* RuY3Ba in P63/mmc, No. 194, (10-10) surface, 13.4 Å thick film: r2SCAN N(E) within ~0.2 eV of E_F 1.168 states/eV per atom
* GaRh2YSi in P4/nmm, No. 129, (100) surface, 6.1 Å thick film: r2SCAN N(E) within ~0.2 eV of E_F 0.415 states/eV per atom
* Ir2HfSc in I4/mmm, No. 139: PBEsol N(E) within ~0.2 eV of E_F 0.476 states/eV per atom, average electron speed at the Fermi level 5.519 10⁵ m/s, Voigt–Reuss–Hill shear modulus 73.70 GPa, E_VRH 197.2 GPa, elastic stiffness constant C11 285.3 GPa, elastic stiffness constant C12 139.6 GPa
* Sc2Y2Ge2N in I4/mmm, No. 139: r2SCAN+SOC N(E) within ~0.2 eV of E_F 0.791 states/eV per atom
* YCaS2 in P63/mmc, No. 194, (11-20) surface, 3.9 Å thick film: PBEsol N(E) within ~0.2 eV of E_F 0.626 states/eV per atom
* RuZn3, (100) film, about 7 Å thick, with Ag for the outermost Zn: HSE06 N(E) within ~0.2 eV of E_F 0.270 states/eV per atom, spin polarization near E_F 20.30 %, max. atomic spin moment m_s 1.378 μ_B
* Ti6C5, (110) thin film, with a thickness of about 9 Å: HISS N(E) within ~0.2 eV of E_F 0.339 states/eV per atom
* ZnCuMg4 in I422, No. 97, (100) surface, 9.8 Å thick film: optB88-vdW (remark: doubtful) N(E) within ~0.2 eV of E_F 0.484 states/eV per atom
* TiCoPtGa, (100) film, about 10 Å thick: PBEsol N(E) within ~0.2 eV of E_F 0.716 states/eV per atom
* MnMoSc2 in P4mm, No. 99, (110) surface, 4.3 Å thick film: r2SCAN N(E) within ~0.2 eV of E_F 1.427 states/eV per atom
* Co2Mn in Cmcm, No. 63: PBEsol N(E) within ~0.2 eV of E_F 1.173 states/eV per atom
* KRh2As2 in I4/mmm, (100) surface, 7.9 Å film: HSE06 N(E) within ~0.2 eV of E_F 0.521 states/eV per atom
* AgNbZr2, (110) thin film, ~7 Å thick, outermost Ag replaced by Cd: WC N(E) within ~0.2 eV of E_F 1.244 states/eV per atom
* Cu2CoRu in P4/mmm, No. 123, (110) surface, 3.5 Å thick film: HSE06 N(E) within ~0.2 eV of E_F 0.386 states/eV per atom, spin polarization near E_F -18.16 %, max. atomic spin moment m_s 2.071 μ_B
* ZnLaAsN in R3m, No. 160, (11-20) surface, 5.9 Å thick film: PBEsol N(E) within ~0.2 eV of E_F 0.864 states/eV per atom
* HfZr4Zn5 in P4/mmm, (110) surface, 9.3 Å film: HISS N(E) within ~0.2 eV of E_F 0.441 states/eV per atom